| formula | space group | functional | result |
|---|---|---|---|
| stannite copper magnesium tin selenide | - | DFT-PBEsol | V/N 23.7 Å³ per atom |
| SnSi<sub>5</sub>Ge<sub>6</sub> | P-4m2, tetragonal | DFT-PBE | CBM effective mass 0.29 m0 |